Calculated properties

According to r²SCAN, Se substituting for S in BaCuAsS4 (I-4) (3.12% Se) has a calculated widest gap near the Fermi level of 1.307 eV and a calculated gap between filled and empty levels of 1.307 eV.
At the HSE06 level, the (100) surface of RbNaZnS2 (C2/c) (10.1 Å film) shows an ionization energy of 5.50 eV.